Calculated properties

Calculations on the point defect Ga$_{Zn}$ (next to 4 Ir and 6 Zn) in SrIr$_5$Zn$_7$ (C2) (1 in 14) with r2SCAN meta-GGA yield a density of states N(E) averaged over approximately E$_F$ ± 0.4 eV of 0.515 states/eV per atom.

Calculations on a neutral O vacancy in YbBi2O4Br (P4/mmm) (32-atom cell) with DFT (PBEsol) yield a density of states N(E) averaged over approximately E$_F$ ± 0.4 eV of 0.415 states/eV per atom.

With DFT (PBEsol), we obtain for La$_2$SeS (P4/mmm) a density of states N(E) averaged over approximately E$_F$ ± 0.4 eV of 0.526 states/eV per atom, a maximum zone-centre vibrational frequency of the computational cell of 234.3 cm^-1 and a mixing energy relative to LaS and LaSe in the Fm$\bar{3}$m structure of 20.29 meV atom⁻¹.

With HSE06 hybrid DFT, we obtain for a thin film exposing the (10$\bar{1}$0) face of Ca$_3$IrAl$_3$Si$_2$ (about 12 Å thick (on the ordered crystal's own axes)) a work function of 2.96 eV.